First-principles data

formula	symmetry	case	method	calculated E<sub>LUMO</sub> − E<sub>HOMO</sub> [eV]
InGa3Al2Sb6	P3m1	Zn substituting for Ga (site 3 of 3), 1 in 9	LDA	0.000
ReSTe	I-4m2, tetragonal	-	revPBE	0.147
Al<sub>6</sub>As<sub>5</sub>Sb	P3m1, trigonal	Te dopant on an As site (Te<sub>As</sub>) (site 2 of 5), 1 in 20	PBE+D3(BJ)	0.000
InGaP2	Cm	Hf substituting for In (site 1 of 2), 11.1% Hf	HSE06	0.408
In<sub>2</sub>Al<sub>2</sub>AsPSb<sub>2</sub>	Pmm2, orthorhombic	Sn dopant on an Al site (Sn<sub>Al</sub>) (next to 2 P and 2 Sb), 25% Sn	PBE+D3	0.000
InCu<sub>3</sub>O<sub>2</sub>	P2, monoclinic	-	r2SCAN+rVV10	0.021
Ga<sub>2</sub>Al<sub>2</sub>SnO<sub>8</sub>	C2/m, monoclinic	P dopant on an O site (P<sub>O</sub>) (next to 2 Al and 1 Sn), 12.5% P	GGA-PBE	0.000
CdHgSSe	P3m1, trigonal	As dopant on a Se site (As<sub>Se</sub>), 1 in 9	GGA-PBEsol	0.000